Calculated properties

| Formula | Space group | Case | Functional | Calculated Eg [eV] |
|---|---|---|---|---|
| Ge1 O4 Pb1 | #109 | - | HSE06 hybrid DFT | 1.43 |
| Au1 Ca2 Sb1 | #225 | - | rSCAN | 0.45 |
| In2GaAl2Sb5 | Imm2 | - | GW (G₀W₀@PBEsol) | 0.90 |
| Al2 Se5 | #87 | - | AM05 | 1.68 |
| As3 Ga2 In2 P1 | #25 | - | DD-RSH-CAM | 0.84 |
| La2 Ni1 O2 | #139 | - | r2SCAN meta-GGA | 0.00 |
| TaAs | I41md | - | SOGGA11 | 0.00 |
| VRh | Cmmm | +1.6% uniaxial strain along [001], other dimensions held | HSE06 hybrid DFT | 0.00 |
| Ni2In-type calcium hydride | - | initialized in the P63/mmc phase | DFT-LDA | 0.30 |
| CdIn2GeO6 | R-3 | on the lattice of CdIn2SiO6 | B1WC | 2.55 |
| MgGeAs2 (magnesium germanium arsenide) | #33 | - | DD-RSH-CAM | 1.67 |
| In3Al3NP5 | P3m1 | at 3 GPa | HISS | 0.70 |